Computed values

crystal; symmetry; case; functional; result
zinc silicon nitride (ZnSiN2); R3m; uniaxial [11-20] strain of -2.25%, laterally clamped; PBEsol; "mean nearest-neighbor separation 1.767 Å; shortest N–neighbor distance in the first coordination shell 1.648 Å; longest N–X distance (X = first-shell neighbor) 2.074 Å"
SbAlNP; P3m1; on the lattice of GaAlNP; PBEsol; "mean nearest-neighbor separation 2.003 Å; mean distance d_avg of the 4 nearest atoms from the Sb site 2.199 Å"